DFT results

formula & symmetry & theory & remark & result \\
\hline
CuGaSeS & Cc, no. 9 & HSE06 & - & highest Γ-point phonon frequency of the simulation cell 345.8 cm^-1; E$_{mix}$ (ref. CuGaSe$_2$ and CuGaS$_2$, both I-42d) 5.429 meV/atom \\
Sr$_3$PbS & Pm-3m, no. 221 & MACE-MPA-0+D3(BJ) (machine-learned potential) & - & highest Γ-point phonon frequency of the simulation cell 242.1 cm^-1 \\
Mg$_2$OS & I-42d, no. 122 & r2SCAN & - & highest Γ-point phonon frequency of the simulation cell 496.4 cm^-1 \\
NaZrO$_3$ & C2/m, no. 12 & PBEsol & - & highest Γ-point phonon frequency of the simulation cell 955.6 cm^-1 \\
BaSr$_5$Zr$_6$O$_{18}$ & P-6m2, no. 187 & MACE-MPA-0 (machine-learned potential) & - & highest Γ-point phonon frequency of the simulation cell 837.6 cm^-1 \\
strontium metaplumbate & I4/mcm, no. 140 & MACE-MPA-0 (machine-learned potential) & - & highest Γ-point phonon frequency of the simulation cell 639.8 cm^-1 \\
SrTe$_2$O$_6$ & R3, no. 146 & r2SCAN+D3(BJ) & - & highest Γ-point phonon frequency of the simulation cell 716.4 cm^-1 \\
Cd$_2$SnGeBr$_8$ & P-1, no. 2 & r2SCAN+rVV10 & - & highest Γ-point phonon frequency of the simulation cell 173.8 cm^-1; E$_{mix}$ (ref. CdGeBr$_4$ and CdSnBr$_4$, both C2/m) 3.504 meV/atom \\
Ti2CuHg & P4/mmm & MACE-MPA-0 (machine-learned potential) & - & highest Γ-point phonon frequency of the simulation cell 260.1 cm^-1; E$_{mix}$ (ref. TiHg and TiCu, both P4/mmm) 20.39 meV/atom \\
Ag$_2$Ga$_2$TeS$_3$ & C2, no. 5 & PET-OMAD-S+D3(BJ) (machine-learned potential) & - & highest Γ-point phonon frequency of the simulation cell 351.8 cm^-1; E$_{mix}$ (ref. AgGaS$_2$ and AgGaTe$_2$, both I-42d) 19.65 meV/atom \\
Rb2Zn2OSeS & No. 8 & HSE06 & - & highest Γ-point phonon frequency of the simulation cell 650.2 cm^-1; E$_{mix}$ (ref. Rb$_2$Zn$_2$OS$_2$ and Rb$_2$Zn$_2$OSe$_2$, both C2/m) 4.199 meV/atom \\
Sn$_6$SiS$_6$O$_2$ & Imm2, no. 44 & r2SCAN+rVV10 & - & highest Γ-point phonon frequency of the simulation cell 877.0 cm^-1 \\
LiFeZrSnO$_6$ & R3, no. 146 & r2SCAN & not the ground state & highest Γ-point phonon frequency of the simulation cell 666.5 cm^-1; maximum local spin moment 4.068 μ_B; E$_{mix}$ (ref. LiFeSn$_2$O$_6$ and LiFeZr$_2$O$_6$, both R3) 21.00 meV/atom \\
nickel cyanamide & P-6m2, no. 187 & PET-OMat-S (machine-learned potential) & - & highest Γ-point phonon frequency of the simulation cell 2020 cm^-1 \\
ZrPtNiZn & Imm2, no. 44 & PET-OMat-S (machine-learned potential) & - & highest Γ-point phonon frequency of the simulation cell 202.1 cm^-1 \\
GaPTe$_3$Se & P1, no. 1 & r2SCAN & - & highest Γ-point phonon frequency of the simulation cell 404.3 cm^-1 \\
TaFeNi2 & I4/mmm & PET-OMat-S (machine-learned potential) & - & highest Γ-point phonon frequency of the simulation cell 253.3 cm^-1 \\
CdHgSe$_2$ & Cm, no. 8 & PBEsol & - & highest Γ-point phonon frequency of the simulation cell 181.3 cm^-1; E$_{mix}$ (ref. CdSe and HgSe, both P63mc) 3.664 meV/atom \\
calcite-type strontium carbonate & - & PBEsol & - & highest Γ-point phonon frequency of the simulation cell 1426 cm^-1 \\
Ti$_2$VC$_2$N & C2/m, no. 12 & PET-OMAD-S (machine-learned potential) & - & highest Γ-point phonon frequency of the simulation cell 710.0 cm^-1 \\
ZnMg3SeTeS2 & Pmm2 & r2SCAN & - & highest Γ-point phonon frequency of the simulation cell 331.3 cm^-1; E$_{mix}$ (ref. ZnMg$_3$SeTe$_3$ and ZnMg$_3$SeS$_3$, both Pmm2) 39.95 meV/atom \\
Zr3Ru6SnGe2 & Immm & r2SCAN & - & highest Γ-point phonon frequency of the simulation cell 255.9 cm^-1; E$_{mix}$ (ref. ZrRu$_2$Sn and ZrRu$_2$Ge, both Fm-3m) 11.39 meV/atom \\
KInCl$_4$ & I4$_1$/a, no. 88 & r2SCAN & - & highest Γ-point phonon frequency of the simulation cell 317.3 cm^-1 \\
InSbSTe$_2$ & C2/m, no. 12 & rVV10 & - & highest Γ-point phonon frequency of the simulation cell 212.9 cm^-1 \\
Rh4Bi4SeS3 & R3 & HSE06 & - & highest Γ-point phonon frequency of the simulation cell 319.2 cm^-1; E$_{mix}$ (ref. RhBiSe and RhBiS, both P213) 6.892 meV/atom \\
Cd2Hg2SeS2Te & Pm & r2SCAN & - & highest Γ-point phonon frequency of the simulation cell 258.8 cm^-1; E$_{mix}$ (ref. Cd$_2$Hg$_2$Se$_3$Te and Cd$_2$Hg$_2$S$_3$Te, both Pm) 0.248 meV/atom \\
SiGeS3Se & P1 & r2SCAN+D3(BJ) & - & highest Γ-point phonon frequency of the simulation cell 557.2 cm^-1; E$_{mix}$ (ref. Si$_2$S$_3$Se and Ge$_2$S$_3$Se, both Cm) 5.843 meV/atom \\
Li2CuNi5 & I4/mmm & HSE06 & doubtful & highest Γ-point phonon frequency of the simulation cell 426.2 cm^-1; E$_{mix}$ (ref. LiCu$_3$ and LiNi$_3$, both Pm-3m) -141.0 meV/atom \\
CsInSe$_2$ & C2/c, no. 15 & r2SCAN & - & highest Γ-point phonon frequency of the simulation cell 240.9 cm^-1 \\
delta-niobium(III) nitride & - & PET-MAD-S 1.6 (machine-learned potential) & - & highest Γ-point phonon frequency of the simulation cell 403.7 cm^-1 \\
SrFeOsO6 & P312 & AM05 & doubtful & highest Γ-point phonon frequency of the simulation cell 695.6 cm^-1; maximum local spin moment 1.272 μ_B; E$_{mix}$ (ref. SrOs$_2$O$_6$ and SrFe$_2$O$_6$, both P-31m) -76.64 meV/atom \\
AcLaTl$_2$Se$_3$S & Pm, no. 6 & HSE06 & - & highest Γ-point phonon frequency of the simulation cell 207.4 cm^-1; E$_{mix}$ (ref. AcLaTl$_2$Se$_4$ and AcLaTl$_2$S$_4$, both P2/m) 2.097 meV/atom \\